First-principles data

r2SCAN predicts that Mo2N3 (#12) has a density of 7.79 g cm⁻³, a cohesive energy of 5.63 eV per atom and a DOS at the Fermi level of 0.04 per eV per atom.
r2SCAN gives CoSbSc (#216) a density of 6.60 g cm⁻³, a cohesive energy of 4.38 eV per atom and a DOS at the Fermi level of 1.055 per eV per atom.
PBE predicts that Ag2BaPt2 (#139) has a density of 10.73 g cm⁻³, a ΔE vs. competing phases of 142 meV atom⁻¹, a cohesive energy of 3.92 eV per atom and a DOS at the Fermi level of 0.26 per eV per atom.
r2SCAN predicts that B6La (#221) has a density of 4.72 g cm⁻³, a ΔE vs. competing phases of -183 meV atom⁻¹, a cohesive energy of 6.50 eV per atom and a DOS at the Fermi level of 0.11 per eV per atom. As measured, B6La (Pm-3m) has a density of 4.71 g/cm³ (zone-refined, B:La = 5.75, 60 ppm C) and a cohesive energy of 6.249 eV per atom (atomisation enthalpy at 298 K, laser-induced fluorescence).
rev-vdW-DF2 predicts that B2SeS (R3m) has a density of 3.68 g cm⁻³ and a ΔE vs. competing phases of 51 meV atom⁻¹.
r2SCAN+rVV10 gives BaBe2N2 (#140) a density of 4.57 g cm⁻³, a ΔE vs. competing phases of -108 meV atom⁻¹ and a cohesive energy of 5.11 eV per atom.
r2SCAN+rVV10 gives InIr2P2 (#139) a density of 9.55 g cm⁻³, a cohesive energy of 5.31 eV per atom and a DOS at the Fermi level of 0.18 per eV per atom.
r2SCAN gives Cd3P3Pr (#194) a density of 5.61 g cm⁻³ and a ΔE vs. competing phases of -18 meV atom⁻¹.
r2SCAN+rVV10 predicts that HLa2Pt2 (#38) has a density of 10.97 g cm⁻³, a ΔE vs. competing phases of 53 meV atom⁻¹, a cohesive energy of 5.63 eV per atom and a DOS at the Fermi level of 0.39 per eV per atom.
PBE predicts that Ag4Ba7Ge6 (#65) has a density of 5.68 g cm⁻³, a ΔE vs. competing phases of 14 meV atom⁻¹, a cohesive energy of 3.18 eV per atom and a DOS at the Fermi level of 0.36 per eV per atom.
r2SCAN predicts that CuTe2Y (#62) has a density of 5.95 g cm⁻³, a ΔE vs. competing phases of 38 meV atom⁻¹ and a cohesive energy of 4.19 eV per atom.
r2SCAN gives CaDyNi4 (#216) a density of 8.16 g cm⁻³, a ΔE vs. competing phases of 28 meV atom⁻¹ and a DOS at the Fermi level of 1.04 per eV per atom.